Simulation summary

* Cr in the Mo Σ17 (530)[001] symmetric tilt GB (bcc), substituting for Mo 1.9 Å from the boundary plane, one solute atom per 0.87 nm²: DFT-r2SCAN (remark: this method missed its lab check) E$_{seg}$ vs. substitutional solute in bulk Mo (E$_{seg}$ < 0: segregation favored) 0.00 eV